Computed values

the reaction CHCHC(C(C)(CH))CHCHC* → CHCHCCHCHC* + CHCC* on Ru(10-11) / r2SCAN+rVV10//rev-vdW-DF2 (remark: the same calculation in rev-vdW-DF2 missed its lab check) / activation barrier relative to the adsorbed reactant: 1.15 eV
splitting of BH2OH* into co-products BH2* and OH* on the (321) face of molybdenum / rev-vdW-DF2 (remark: this method missed its lab check) / activation barrier relative to the adsorbed reactant: 0.30 eV / E_TS relative to the gas-phase reactant: -1.79 eV